Calculated properties

Formula	System	Method	Remark	Result
amorphous gallium zinc oxide with an atomic Ga:Zn ratio of 1:2	Zn atom (bonded to 5 O; 3.35 Å from the defect) at interstitial H (charge -1; as H on metal; nearest metals Zn at 1.6 Å, Zn at 2.0 Å, Zn at 2.4 Å, Ga at 2.5 Å and Ga at 2.9 Å)	LAK on r2SCAN geometries	such values missed their lab check; a learned potential made the glass; usually not the lowest form at this charge; includes a lasting rearrangement of the glass	⁶⁷Zn C_Q -10.5 MHz
amorphous indium gallium oxide with an atomic In:Ga ratio of 1:5	Ga atom (bonded to 5 O; to 4 O without the defect; 3.82 Å from the defect) at an O vacancy (charge +2; the missing O was bonded to 3 Ga; nearest metals Ga at 1.6 Å, Ga at 2.4 Å, Ga at 3.1 Å, In at 3.3 Å and Ga at 3.6 Å)	r²SCAN	not checked against measurements; a learned potential made the glass; includes a lasting rearrangement of the glass; without the cell's charged background, about 0.2 eV higher per unit of positive charge; with the core hole its sign may differ	ΔE_B(Ga 1s, initial state) with respect to the pristine-film Ga average -0.39 eV; initial-state contribution to the Ga 1s binding energy shift, referenced to the same atom with no defect present -0.19 eV
one carbon atom introduced into the amorphous Ti35Al15N50 structure	in one cell, at the most stable site, with nearby atoms Al 1.91, Ti 2.04, Ti 2.07, Ti 2.14, Ti 2.32 Å away	r²SCAN	a most stable site has a host atom moved to another place, and a lower one may have been missed; a learned potential made the glass	carbon vibrational wavenumber in the fixed host (lowest of three modes) 339 1/cm; vibrational wavenumber of C in the frozen host (intermediate of three modes) 665 1/cm; highest of the three local vibrational mode (LVM) frequencies of C in the frozen host 718 1/cm
m-HfO2	(Ba_Hf–W_Hf) defect complex, charge -2, spin 1, about C1 symmetry, nucleus: O with 2 Hf at 2.05 to 2.07 Å and 1 W at 2.08 Å, 2.08 Å from the atom with the most spin	r2SCAN on HSE06 geometries	in a test radical the isotropic part was over 25% off the all-electron value	isotropic part of the ¹⁷O hyperfine tensor -1.41 MHz; uniaxial hyperfine constant b of the oxygen-17 nucleus (A∥ = a + 2b) 1.93 MHz